Simulation summary

LDA gives BaCu₂Se₂ in No. 62 (-1.5% (001) biaxial strain) an E_strain of 3.977 meV/atom and an average in-plane stress (σxx + σyy)/2 (tensile > 0) of -2.104 GPa. r2SCAN gives CaHfNa₂Te₄ in No. 10 (-1% (010) biaxial strain) an E_strain of 1.274 meV/atom and an average in-plane stress (σxx + σyy)/2 (tensile > 0) of -0.679 GPa. PET-OMAD-S (machine-learned potential) predicts that Pb₂S₂SeZn in No. 36 (-1% (001) biaxial strain) has an E_strain of 1.300 meV/atom and an average in-plane stress (σxx + σyy)/2 (tensile > 0) of -0.764 GPa. r2SCAN predicts that AgAuPt₆ in No. 123 (+3% (001) biaxial strain) (remark: doubtful) has an E_strain of 15.23 meV/atom. r2SCAN gives Cu₃Sn in No. 194 (-2.4% (11-20) biaxial strain) an E_strain of 8.893 meV/atom and an average in-plane stress (σxx + σyy)/2 (tensile > 0) of -4.359 GPa. MACE-MPA-0+D3(BJ) (machine-learned potential) gives SrWO₄ (strontium tungsten oxide) in No. 13 (+1.5% [001] uniaxial strain) an E_strain of 1.219 meV/atom and a uniaxial stress (tension positive) of 1.843 GPa. LDA predicts that Li₇Pt in No. 225 ((001) biaxial strain, ε∥ = +3%, ε⊥ = 0) has an E_strain of 5.271 meV/atom and an average in-plane stress (σxx + σyy)/2 (tensile > 0) of 1.803 GPa. PET-MAD-S 1.6 (machine-learned potential) predicts that ordered LiAuSe₀.₅S₀.₅ in No. 12 (+1% (010) biaxial strain) has an E_strain of 0.719 meV/atom and an average in-plane stress (σxx + σyy)/2 (tensile > 0) of 0.444 GPa. PET-OMAD-S (machine-learned potential) gives TaNbRh6 in P4/mmm (-3% biaxial strain in the (001) plane) an E_strain of 36.69 meV/atom and an average in-plane stress (σxx + σyy)/2 (tensile > 0) of -14.68 GPa. SevenNet-0 (machine-learned potential) predicts that HfO2 in Pbcn (+1.5% uniaxial strain along [001]) has an E_strain of 1.817 meV/atom and a uniaxial stress (tension positive) of 3.137 GPa. LDA gives CdCN₂ (cadmium carbodiimide) in No. 166 (strained +1.2% in shear between [11-20] and [0001]) an E_strain of 0.032 meV/atom and a shear stress component of 0.054 GPa. PET-OMat-S (machine-learned potential) gives Al₂As₂GaP in No. 44 (strained +6.75% in shear between [100] and [001]) an E_strain of 17.58 meV/atom and a shear stress component of 3.676 GPa. PET-MAD-S 1.6 (machine-learned potential) gives Ag₃Cu₃La₂Sr in No. 189 (under uniaxial strain of +1.6% in the [11-20] direction, other dimensions fixed) an E_strain of 1.684 meV/atom and a uniaxial stress (tension positive) of 1.507 GPa. PET-MAD-S 1.6 (machine-learned potential) predicts that Pb3CdSe2Te2 in R-3m (+1.5% biaxial strain in the (11-20) plane, other dimensions held) has an E_strain of 4.250 meV/atom and an average in-plane stress (σxx + σyy)/2 (tensile > 0) of 1.409 GPa. r2SCAN gives TaAs2 in C2/m (+3% uniaxial strain along [010]) an E_strain of 9.834 meV/atom and a uniaxial stress (tension positive) of 5.793 GPa. MACE-MPA-0 (machine-learned potential) gives B2 ruthenium monoaluminide (+1.6% (110) biaxial strain) an E_strain of 7.900 meV/atom and an average in-plane stress (σxx + σyy)/2 (tensile > 0) of 5.563 GPa.